DFT results

Crystal, Symmetry, Case, Functional, Result
Ru2Cu3, R-3m, -, PET-OMat-S (machine-learned potential), C44 64.50 GPa; νH 0.311; polycrystalline P-wave velocity 5.279 km/s; shear sound speed (polycrystalline) 2.766 km/s; elastic-constant Debye temperature TD 392.5 K
AgCu2Bi4, "R-3m, #166", at 3 GPa, DFT-r2SCAN, volume 23.7 Å^3/atom
WHf3S4Se4, "Cm, #8", Cm order with 50% unlike pairs, DFT-r2SCAN, volume 23.1 Å^3/atom
ordered Sr0.5Ca0.5Bi2O4, "Cm, #8", -, rev-vdW-DF2, formation energy -1.88 eV atom⁻¹